diarsenic trisulfide (As2S3) (space group P-1, No. 2) / r²SCAN+rVV10 / energy per unit area required to peel a layer from the bulk 17.2 meV Å⁻² / exfoliation energy per atom 87 meV atom⁻¹ / ΔV_vac across the monolayer 0.03 eV / layer thickness d (between outermost atomic centres) 2.49 angstrom
chalcopyrite magnesium germanium diphosphide(110), terminated by P over MgGe, from the bulk band edges / r²SCAN / ionization potential 5.52 eV
MgZn2(AsO4)2 (space group P21/c, No. 14), As vacancy / r²SCAN with HSE06 band edges / number of unpaired spins in charge state +3 0.00 / number of unpaired spins in charge state +2 1 / number of unpaired spins in charge state +1 0.00 / number of unpaired spins in charge state 0 1 / number of unpaired spins in charge state -1 0.00 / number of unpaired spins in charge state -2 1
CrV2S4(20-1) (space group C2/m, No. 12), terminated by S over VS / r²SCAN / surface energy γ 0.44 J/m²
PbSnTe2 (space group P4/mmm, No. 123), Pb vacancy / r²SCAN+rVV10 with HSE06 band edges (remark: Its formation energy is below zero at every Fermi level, so either the crystal takes up this defect in bulk, or a competing phase that would limit it isn't listed) / (0/-1) thermodynamic transition level above the valence band edge 0.00 eV / (0/-1) thermodynamic transition level below the conduction band edge 0.28 eV / (-1/-2) thermodynamic transition level above the valence band edge 0.00 eV / (-1/-2) thermodynamic transition level below the conduction band edge 0.28 eV
YBiO4 (space group P2/c, No. 13), neutral Y vacancy, Y-rich / r²SCAN / formation energy without structural relaxation 17.08 eV / change in total magnetic moment 1 μ_B
Sr3CaO4 (space group Cmmm, No. 65), Sr vacancy, site 2a at 0 0 0, in the growth that favours it most / r²SCAN with HSE06 band edges (remark: further charges may be stable) / energy of formation for net charge -1 with the electron chemical potential at the VBM 3.58 eV / energy of formation for net charge -2 with the electron chemical potential at the VBM 4.74 eV
double perovskite Ca2AlTaO6(10-1), terminated by 2 O over O, from the bulk band edges / r²SCAN / ionization potential 6.91 eV
HP2-SiS2 (space group P21/c), Al on Si's site, site 4e at 0.37 0.13 0.0 / DD-RSH-CAM / (+1/0) thermodynamic transition level above the valence band edge 0.56 eV / (+1/0) thermodynamic transition level below the conduction band edge 4.13 eV / (0/-1) thermodynamic transition level above the valence band edge 1.16 eV / (0/-1) thermodynamic transition level below the conduction band edge 3.53 eV
Ca11Al14O32 (space group C2) / r²SCAN / cell volume per atom 15.1 Å^3/atom
Pb6O4(BO3)(NO3) (space group Pmmn, No. 59), (001) surface plane, terminated by 2 O over N, from the bulk band edges / r²SCAN+rVV10 / electron affinity χ 3.43 eV
hexagonal caesium cadmium bromide, Br vacancy / r²SCAN+rVV10 with HSE06 band edges (remark: further charges may be stable) / emission linewidth at 300 K for hole capture by the -1 charge state 0.55 eV